formula & space group & system & method & result \\
\hline
TiWSi4 & Amm2, No. 38 & - & SCAN & E_f -0.14 eV per atom \\
ordered WS0.25Se1.75 & P3m1, No. 156 & +2.4% equibiaxial strain in (0001) & DFT-r2SCAN & harmonic average of the effective mass of holes over crystal directions 0.773 m_0 \\
ZrSi & F-43m, No. 216 & at 12 GPa & PBE+SOC & average band velocity magnitude at EF 2.414 10⁵ m/s \\
LaIn2Sn & P4/mmm, No. 123 & - & DFT-PBE & volumetric mass density 7.310 g/cm3; average distance from each atom to its closest neighbor 3.330 angstrom; cell parameter a 4.709 angstrom; c 4.991 angstrom; avg. NN distance at the In site (12 neighbors) 3.397 angstrom \\
In6N5P & Cm & - & SevenNet-0 (machine-learned potential) & Hill shear modulus 32.55 GPa; E_VRH 88.11 GPa \\
Cs2PbCdCl6 & P4/mmm & - & DFT-PBEsol & harmonic average of the effective mass of holes over crystal directions 0.241 m_0 \\
MgCd3Se4 & Amm2 & -3% uniaxial strain along [100] & DFT-PBE & mean atomic volume 28.8 Å3/atom \\
ordered WGe0.5Si1.5 & Cm, No. 8 & - & DFT-PBEsol & computed VBM–CBM gap 0.00 eV \\